First-principles data

r2SCAN+rVV10 predicts that KLaSiS₄ (P2₁) has a bulk modulus of 25 GPa.

DFT (r2SCAN) gives NaCa₃OsO₆ (R3̄c) an energy above hull of 0.0 meV/atom, a cohesive energy of 5.42 eV/atom, a density of 5.17 g/cm³ and a formation energy with spin-orbit coupling of -2.469 eV/atom.

DFT (r2SCAN) gives Ca2Cu2Si (C2/c) a mean Bader basin volume (Ca) of 14.3 Å³, a mean Bader basin volume (Cu) of 20.8 Å³ and a mean Bader basin volume (Si) of 27.4 Å³.

DFT (r2SCAN) gives TiNi₉Si₂ (P4/mmm) a colour CIELAB (L*) of 83, a colour CIELAB (a*) of 2, a colour CIELAB (b*) of 2 and a colour CIELAB (C*) of 3.